formula & symmetry & method & formation enthalpy [eV/atom] \\
\hline
tetragonal Li$_{12}$TeMoN$_{8}$ & P-4m2 & PET-OMat-S (machine-learned potential) & -0.60 \\